First-principles data

When an In atom (bonded to 5 O; to 6 O without the defect; 2.36 Å from the defect) at an O vacancy (charge +2; the missing O was bonded to 4 In; nearest metals In at 2.4 Å, In at 2.4 Å, In at 2.5 Å, In at 2.6 Å and Zn at 3.7 Å) in amorphous In-Zn oxide (In:Zn = 5:1) is calculated with r²SCAN (remark: not checked against measurements; a learned potential made the glass; without the cell's charged background, about 0.2 eV higher per unit of positive charge; with the core hole its sign may differ), the initial-state In 1s core-level binding energy shift relative to the In average in the defect-free film is -0.04 eV and the In 1s binding energy shift without final-state effects, relative to the same atom in the absence of the defect is 0.62 eV.